DFT results

Formula & Symmetry & System & Theory & Remark & Result & experiment \\
\hline
2H-SiC & - & - & DFT-PBEsol & - & density ρ 3.197 g/cc; mean NN distance 1.888 Å; lattice parameter a 3.083 Å; unit-cell parameter c 5.060 Å; mean C-site bond distance (CN = 4) 1.891 Å & density = 3.2 g/cm³ (2H wurtzite, single crystal, X-ray density, X-ray diffraction), a = 3.08, c = 5.05 Å (2H (wurtzite)) \\
pyrite-type PdSe2 & - & (110) in-plane biaxial strain of -1.5% & DFT-r2SCAN & - & average DOS within approximately ±0.4 eV of the Fermi level 0.554 states/eV per atom; elastic strain energy 3.162 meV/atom; ⟨σ_∥⟩ (tension positive) -1.605 GPa & - \\
A-Gd2O3 & - & under uniaxial strain of -3% in the [11-20] direction, other dimensions fixed & DFT-PBEsol & - & magnetic moment 2.8 Bohr magnetons per atom & - \\
ordered Zr1.5Ti1.5InC & P-4m2 & (001) in-plane biaxial strain of +0.75% & DFT-PBE & - & lattice strain Δd/d_0 of the (001) planes -0.386 % & - \\
wurtzite GaN & P63mc & +2.4% biaxial strain in the (10-10) plane & DFT-r2SCAN & - & computed minimum direct band gap 1.696 eV & unstrained GaN (hexagonal, P63mc): band gap = 3.4 eV \\
ordered Sn0.5Ge0.5Se & R-3m & (0001) in-plane biaxial strain of +1.2% & DFT (LDA) & - & elastic strain energy 2.116 meV/atom; ⟨σ_∥⟩ (tension positive) 1.195 GPa & - \\
4H-Ge & - & (10-10) in-plane biaxial strain of -1.5% & DFT-PBEsol & doubtful: the k-mesh, or the interpolation on it, may be too coarse; without LO-TO splitting & highest Γ-point phonon frequency 292 cm-1 & unstrained Ge (diamond, Fd-3m): highest zone-centre phonon = 300.7 cm⁻¹ (single crystal, 298 K, Raman scattering) \\
In2AlAs3 & Cc & - & DFT-PBEsol & - & computed band gap E_g 0.3 eV & - \\